| Formula | Symmetry | Functional | Result |
|---|---|---|---|
| orthorhombic EuF$_{3}$ | - | r²SCAN | average vibrational frequency of the europium atoms 144 cm^-1; average vibrational frequency of the fluorine atoms 282 cm^-1 |
| Cu1 O4 Se1 | Pnma | r²SCAN | average vibrational frequency of the copper atoms 190 cm^-1; average vibrational frequency of the selenium atoms 333 cm^-1; average vibrational frequency of the oxygen atoms 449 cm^-1 |